Calculated properties

We ran r2SCAN shifted to the HSE06 gap on Ba2MgSeO6 in Fm-3m and found that its static refractive index n(0) is 1.97, its electronic part of the relative permittivity (ε_el) is 3.87, its 589 nm refractive index is 2.01, its absorption threshold for vertical transitions at α = 1 μm⁻¹ is 3.14 eV, its theoretical onset–gap separation (E_onset − E_gap) is 0.49 eV and its absorption threshold for vertical transitions at α = 10 μm⁻¹ is 5.06 eV.